Calculated properties

crystal  space group  theory  lowest optical phonon at the zone centre (negative if imaginary) [cm⁻¹]
BaZnTe2O7  Ama2  r2SCAN  60.21
CdZnSn  P63mc  PBEsol  41.98
SrTiIrIn  F-43m  PET-OMat-S (machine-learned potential)  95.00
Cd3HgTe4  P-4m2  PET-OMAD-S (machine-learned potential)  20.26